We ran r2SCAN+rVV10 on C4H6CuN6Na2O4 (space group P2/c, No. 13) and found that its first-neighbor distance r(C–H) is 1.09 Å, its dNN(N–N) is 1.15 Å, its first-neighbor distance r(C–O) is 1.25 Å, its first-neighbor distance r(Cu–N) is 1.93 Å and its first-neighbor distance r(Na–O) is 2.33 Å.